Au2AgInSb (space group P3m1), (11-20) surface, 6.4 Å film | PBEsol | specific surface energy: 0.65 J m⁻²
UCuAs2 (uranium copper arsenide) (space group #129), (100) face, 7.8 Å slab | PET-OMat-S (machine-learned potential) | specific surface energy: 1.08 J m⁻²
AlNbC2 (aluminum niobium carbide) (space group #166), (10-10) face, 9.0 Å slab | PET-OMAD-S (machine-learned potential) | specific surface energy: 3.24 J m⁻²
intermetallic Ta4W3Mo4 (space group #12), (110) face, 13.3 Å slab | HSE12s (remark: doubtful: it includes the strain energy of another functional's geometry) | specific surface energy: 3.41 J m⁻²
Ga3Al2NP4 (space group #8), (010) face, 7.5 Å slab | SevenNet-0 (machine-learned potential) | specific surface energy: 0.64 J m⁻²
MoRuGe (molybdenum ruthenium germanide) (space group #187), (11-20) face, 10.5 Å slab | MACE-MPA-0 (machine-learned potential) | specific surface energy: 2.10 J m⁻²
CdCN2 (space group #166), (10-10) face, 4.1 Å slab | r2SCAN | specific surface energy: 1.03 J m⁻²
Cu2HfP2 (copper hafnium phosphide) (space group #164), (0001) face, 12.1 Å slab | PET-OMAD-S (machine-learned potential) | specific surface energy: 0.80 J m⁻²
intermetallic Ga7Al3 (space group #12), (110) face, 15.3 Å slab | PBEsol | specific surface energy: 0.75 J m⁻²
UWC2 (space group Pnma), (001) surface, 11.0 Å film | PET-MAD-S 1.6 (machine-learned potential) | specific surface energy: 2.79 J m⁻²
Cu2Sb3 (copper antimonide) (space group #167), (11-20) face, 14.0 Å slab | HISS (remark: doubtful: it includes the strain energy of another functional's geometry) | specific surface energy: 0.36 J m⁻²
LuPo (space group #225), (110) face, 6.5 Å slab | r2SCAN | specific surface energy: 0.55 J m⁻²
intermetallic Rh4PtGa5 (space group #123), (110) face, 8.3 Å slab | PBEsol | specific surface energy: 1.49 J m⁻²
LaIr2B2C (space group #139), (100) face, 9.6 Å slab | PBEsol | specific surface energy: 2.24 J m⁻²
Ti4C3Bi (space group #166), (11-20) face, 7.9 Å slab | MACE-MPA-0 (machine-learned potential) | specific surface energy: 2.20 J m⁻²
Ti2RuAu (space group P4/mmm), (110) surface, 10.7 Å film | BEEF-vdW (remark: doubtful: it includes the strain energy of another functional's geometry) | specific surface energy: 1.70 J m⁻²